Simulation summary

DFT (r2SCAN) predicts that La3Mg2Ag in P4/mmm has a log-log slope of magnetic moment versus volume of 2.74 and a modulus of hydrostatic compression of 39.6 GPa.
DFT (r2SCAN) predicts that ZrPtZn5 in P4/mmm has a first-neighbor distance r(Pt–Zn) of 2.54 Å, a NN Zn–Zn separation of 2.72 Å and a first-neighbor distance r(Zr–Zn) of 2.80 Å.
DFT (r2SCAN) gives Ca2MgMoO6 in C2/m a ⟨V_Bader⟩(Ca) of 11.7 Å3, a ⟨V_Bader⟩(Mg) of 4.4 Å3, a ⟨V_Bader⟩(Mo) of 8.2 Å3 and a ⟨V_Bader⟩(O) of 13.2 Å3.
r2SCAN+U predicts that Ce3 Cl4 O4 Pu1 in P4mm has an average volume per atom of 19 Å3/atom.
DFT (r2SCAN) gives Au1 In3 K1 in I4mm a 3p orbital population per K atom (occupied states) of 6.0, a potassium 3p band centre (filled states only, Fermi level at zero) of -14.69 eV, a 5d orbital population per Au atom (occupied states) of 9.6, a gold 5d band centre (filled states only, Fermi level at zero) of -4.70 eV, a 5s orbital population per In atom (occupied states) of 1.3 and an indium 5s band centre (filled states only, Fermi level at zero) of -5.24 eV.
r2SCAN+rVV10 gives P3N3Cl3F3 in Cmc21 an average volume per atom of 18 Å3/atom.
DFT (r2SCAN) predicts that Cs1 F4 Sc1 in Pmmn has a hole effective mass along [001] of 2.4 m₀, a b-axis hole effective mass of 16 m₀ and a hole effective mass along [100] of 30 m₀.
DFT (r2SCAN) gives AgPdInF6 in P42nm a distance to the convex hull of 41 meV/atom, a cohesive energy of 3.57 eV atom⁻¹ and a mass per unit volume of 5.41 g/cm^3.